diffusion of the Si vacancy along the (211) twin boundary in C11b WSi2
functional: RPBE
remark: not checked against measurements
segregation energy from the same defect in bulk WSi2 (negative if bound): -0.47 eV